Calculations on the complex formed by an yttrium atom occupying a hafnium lattice site and a silicon atom occupying a hafnium lattice site in o-HfO2 in Pca21, #29 with PBE0 yield a binding energy of the complex for Si_{Hf}^{+} + Y_{Hf}^{-} -> (Si_{Hf}-Y_{Hf})^{0} (isolated defects minus complex) of 0.43 eV, a binding energy of the complex for Si_{Hf}^{0} + Y_{Hf}^{-} -> (Si_{Hf}-Y_{Hf})^{-} (isolated defects minus complex) of 0.35 eV and a binding energy of the complex for Si_{Hf}^{2-} + Y_{Hf}^{-} -> (Si_{Hf}-Y_{Hf})^{3-} (isolated defects minus complex) of -0.08 eV.
With r2SCAN meta-GGA, we obtain for the (201) facet of CaAgO2 in Cmme, #67 (outermost layer O, subsurface Ca2Ag2O2) a directionally averaged tensile surface stress of 2.6 N/m.
With r²SCAN with HSE06 band edges, we obtain for an aluminum atom occupying a magnesium lattice site in LiNbO3-type MgSnO3 an ε(+/0) − E_v of 4.10 eV and an E_c − ε(+/0) of 0.04 eV.
Calculations on the (10-10) surface of Y3MnAlS7 in P63 (ending in half a plane of Mn over S) with r2SCAN meta-GGA yield a local magnetic moment of the topmost Mn atoms of 3.94 μ_B.
Calculations on magnesium vacancy (V_{Mg}) diffusion in Sr2MgS3 in Pnma, #62 (ion charge: 2, path: the easiest) with HSE06 on a learned potential's paths yield an activation barrier for hopping of 1.78 eV.
Calculations on the (001) facet of Ru2P in Pnma, #62 (outermost layer Ru, subsurface P) with r2SCAN meta-GGA yield a surface formation energy of 1.9 J/m2.
Calculations on the complex formed by bismuth at a substitutional site and bismuth at a substitutional site in Si-I with HSE06 hybrid DFT yield a net spin moment at charge +2 of 0 μ_B, a net spin moment at charge +1 of 1 μ_B and a net spin moment at charge 0 of 0 μ_B.
With r²SCAN+rVV10 with HSE06 band edges, we obtain for a hydrogen-site vacancy in Na2SiO2(OH)2·4H2O in P-1, #2 (2i site, fractional coordinates 0.28, 0.92, 0.44, growth regime where this defect forms most readily) a midgap formation energy of 0.95 eV.
Calculations on a hafnium-site vacancy in half-Heusler HfNiSn in F-43m, #216 with r²SCAN with HSE06 band edges (remark: further charges may be stable) yield an ε(−/2−) − E_v of 0.43 eV and an E_c − ε(−/2−) of 0.03 eV.
With r²SCAN+rVV10 with HSE06 band edges, we obtain for S vacancy in Nb2PS10 in P21212 (site 4c at 0.17 0.11 0.6) (remark: From another starting structure this defect rearranged the whole cell, so a lower form exists, its energies are upper limits, and its levels may be wrong) a number of singly occupied orbitals in the 0 charge state of 0.00 and a number of singly occupied orbitals in the -1 charge state of 1.
With r2SCAN meta-GGA, we obtain for the (111) facet of InF2 in C2/c, #15 (outermost layer F, subsurface F, from the bulk band edges) an ionization potential of 5.3 eV.
Calculations on the (100) surface of CaTiN2 in Pmmn (ending in CaTiN2 over CaTiN2, from the bulk band edges) with HSE06 hybrid DFT yield an electron affinity (EA) of 2.2 eV.
Calculations on a random alloy of AgGa0.5Rh0.5O2 in R-3m with HSE06 hybrid DFT yield a calculated electronic band gap of 2.2 eV.
With r²SCAN with HSE06 band edges, we obtain for a holmium atom occupying a strontium lattice site in SrMg2S3 in P-3m1, #164 (at the allowed chemical potentials that minimize its formation energy) (remark: further charges may be stable) a midgap formation energy of -1.03 eV.
Calculations on the (110) facet of Y3TaO7 in Cmcm, #63 (outermost layer a half-occupied layer of O, subsurface 2 O and Y, from the bulk band edges) with HSE06 hybrid DFT yield an ionization potential of 7.0 eV.
Calculations on a cadmium-site vacancy in CuCdAlTe3 in Cm, #8 with r²SCAN+rVV10 with HSE06 band edges yield a number of singly occupied orbitals in the 0 charge state of 0.00, a number of singly occupied orbitals in the -1 charge state of 1 and a number of singly occupied orbitals in the -2 charge state of 0.00.
Calculations on the (05-54) facet of Ba3GdInS6 in R-3c, #167 (outermost layer S, subsurface S and S) with r²SCAN+rVV10 yield an occupied surface-state energy referenced to the valence band top of 0.66 eV, a surface LUMO depth below the bulk conduction band minimum of 0.16 eV and a directionally averaged tensile surface stress of 0.6 N/m.
With r2SCAN meta-GGA, we obtain for the (210) facet of antiperovskite Ca3BiN in Pm-3m, #221 (outermost layer a half-occupied layer of CaBi, subsurface Ca2N) a surface relaxation Δz of the outer Ca atoms (relative to the slab center, outward positive) of -0.25 Å and a surface relaxation Δz of the outer Bi atoms (relative to the slab center, outward positive) of -0.10 Å.
With r2SCAN meta-GGA, we obtain for a neutral oxygen-site vacancy in triclinic BiTaO4 (O-rich chemical potentials, position 2i, (x, y, z) = (0.49, 0.11, 0.18)) an E_form of 4.2 eV.
Calculations on the (110) facet of CeAu4Cd2 in I4/mmm, #139 (outermost layer Au, subsurface 2 Cd) with r2SCAN meta-GGA yield a work function Φ of 4.2 eV.
Experimentally, Ti (phase not stated) has a mean surface energy of 1.69 J/m² (at melting point). With r2SCAN meta-GGA, we obtain for the (010) facet of Ti in Fmmm, #69 (outermost layer Ti, subsurface Ti) a surface formation energy of 1.8 J/m2.
Calculations on a cobalt atom occupying a bismuth lattice site in Ag3BiO3 in I41, #80 (8b (0.1, 0.78, 0.63), μ_i set by the competing phases the host would decompose into) with r²SCAN with HSE06 band edges (remark: further charges may be stable) yield a midgap formation energy of 1.91 eV.
Calculations on the complex formed by a zinc atom occupying a tin lattice site and an indium atom occupying a tin lattice site in rutile SnO2 with HSE06 hybrid DFT (remark: the host may rearrange around In_Sn–Zn_Sn(0)) yield a net spin moment at charge 0 of 1 μ_B.
Calculations on the (100) facet of iridarsenite (IrAs2) (outermost layer As, subsurface Ir) with r2SCAN meta-GGA yield a surface formation energy of 1.2 J/m2.